## RC of the gas-phase protolysis Ni(acac)2 + CH3CH(CH3)OH -> Ni(CH3CH(CH3)O)(acac) + Hacac, triplet; Hacac: acetylacetone (enol), acac: acetylacetonate
ωB97X-V results
overall charge on the first reactant's atoms by Hirshfeld (stockholder) partitioning: -0.13 e
excess of spin-up over spin-down electrons on the first reactant's atoms: 1.97